tetragonal Ni8Cu (I4/mmm, #139) / AM05 / calculated bandgap 0.00 eV